DFT results

At the PBEsol ΔSCF on r2SCAN geometries level, Hf on Al's site next to a vacancy of Al in wurtzite AlN (P63mc) (charge -2, atom: Hf with 5 N at 1.93 to 2.49 Å, part of the defect) (remark: such values missed their lab check, which had only other elements; the frozen core may make Hf's shifts 10 to 20% too large) shows a core-level Hf 4f binding-energy shift (relative to Hf on Al's site at charge +1) of -1.74 eV.
According to PBEsol ΔSCF on r2SCAN geometries, F on O's site next to La on Hf's site in HfSiO4 (I41/amd) (charge 0, atom: Hf with 7 O at 2.06 to 2.34 Å and 1 F at 2.43 Å, 2.4 Å from the defect) (remark: such values missed their lab check, which had only other elements; the frozen core may make Hf's shifts 10 to 20% too large) has a core-level Hf 4f binding-energy shift (relative to the perfect crystal) of 0.31 eV.
At the r2SCAN ΔSCF on HSE06+D3(BJ) geometries level, a Hf atom (bonded to 5 O at 1.91 to 2.18 Å and 1 Cl at 2.74 Å; bonded to the added Cl; 2.3 Å into the amorphous HfO2 from the interface) at an O dangling bond (backed by two Hf) with Cl in place of the O (charge 0; 1.0 Å into the amorphous HfO2 from the interface) in a stack of monolayer WS2 capped with amorphous HfO2 (remark: atoms' shifts narrowly missed their lab check; one small model of the interface; the frozen core made Hf's shifts 21% too large in test molecules) shows a core-level Hf 4f binding-energy shift (relative to the mean line inside the amorphous HfO2 without the defect) of -0.18 eV.